formula; space group; functional; split-off energy of the valence edge in r2SCAN [eV]; spin splitting at the valence edge in r2SCAN [meV]; linear coefficient of the valence edge's spin splitting in r2SCAN [eV Å]; share of Rashba's pattern in the valence edge's spins in r2SCAN [%]; spin splitting at the conduction edge in r2SCAN [meV]
Al1 In3 P4; I-42m, tetragonal; r²SCAN with spin-orbit coupling; 0.090; 0.000; 0.01; 0.00; 0.000